Simulation summary

Zn6Cu2Mg in No. 71 by r2SCAN → plasma frequency 7.67 eV, rms Fermi velocity ⟨v_F²⟩^(1/2) 11.2 ×10⁵ m/s, ρ0 × λ 9.92 ×10⁻¹⁶ Ω m², ħω_p,min 7.51 eV, plasma frequency along the direction where it is highest 7.78 eV, electrical resistivity times electron mean free path (ρ·λ) for transport along the best axis 9.01 ×10⁻¹⁶ Ω m²
BiZnAu4La2 in No. 164 by r2SCAN → plasma frequency 3.36 eV, rms Fermi velocity ⟨v_F²⟩^(1/2) 5.45 ×10⁵ m/s, ρ0 × λ 26.3 ×10⁻¹⁶ Ω m², ħω_p,min 2.33 eV, plasma frequency along the direction where it is highest 3.77 eV, electrical resistivity times electron mean free path (ρ·λ) for transport along the best axis 21.1 ×10⁻¹⁶ Ω m²
Zn2Ni3La2 in No. 12 by r2SCAN → plasma frequency 3.53 eV, rms Fermi velocity ⟨v_F²⟩^(1/2) 4.44 ×10⁵ m/s, ρ0 × λ 18.9 ×10⁻¹⁶ Ω m², ħω_p,min 2.44 eV, plasma frequency along the direction where it is highest 4.76 eV, electrical resistivity times electron mean free path (ρ·λ) for transport along the best axis 11.4 ×10⁻¹⁶ Ω m²
Mg2ZnAl2 in P4/mbm by r2SCAN → plasma frequency 6.19 eV, rms Fermi velocity ⟨v_F²⟩^(1/2) 9.60 ×10⁵ m/s, ρ0 × λ 13.2 ×10⁻¹⁶ Ω m², ħω_p,min 5.70 eV, plasma frequency along the direction where it is highest 7.07 eV, electrical resistivity times electron mean free path (ρ·λ) for transport along the best axis 10.7 ×10⁻¹⁶ Ω m²
GaAu5Mg in No. 123 by r2SCAN → plasma frequency 7.81 eV, rms Fermi velocity ⟨v_F²⟩^(1/2) 11.5 ×10⁵ m/s, ρ0 × λ 9.53 ×10⁻¹⁶ Ω m², ħω_p,min 7.22 eV, plasma frequency along the direction where it is highest 8.10 eV, electrical resistivity times electron mean free path (ρ·λ) for transport along the best axis 8.86 ×10⁻¹⁶ Ω m²
Sn2Ga2MgBa in No. 164 by r2SCAN → plasma frequency 4.26 eV, rms Fermi velocity ⟨v_F²⟩^(1/2) 8.48 ×10⁵ m/s, ρ0 × λ 26.0 ×10⁻¹⁶ Ω m², ħω_p,min 1.90 eV, plasma frequency along the direction where it is highest 5.04 eV, electrical resistivity times electron mean free path (ρ·λ) for transport along the best axis 19.4 ×10⁻¹⁶ Ω m²
RhRuYB2 in No. 119 by r2SCAN → plasma frequency 2.60 eV, rms Fermi velocity ⟨v_F²⟩^(1/2) 5.49 ×10⁵ m/s, ρ0 × λ 41.6 ×10⁻¹⁶ Ω m², ħω_p,min 1.85 eV, plasma frequency along the direction where it is highest 2.91 eV, electrical resistivity times electron mean free path (ρ·λ) for transport along the best axis 35.0 ×10⁻¹⁶ Ω m²
SrAgAu10 in Pmmm by r2SCAN → plasma frequency 5.23 eV, rms Fermi velocity ⟨v_F²⟩^(1/2) 9.27 ×10⁵ m/s, ρ0 × λ 17.5 ×10⁻¹⁶ Ω m², ħω_p,min 4.66 eV, plasma frequency along the direction where it is highest 5.91 eV, electrical resistivity times electron mean free path (ρ·λ) for transport along the best axis 14.3 ×10⁻¹⁶ Ω m²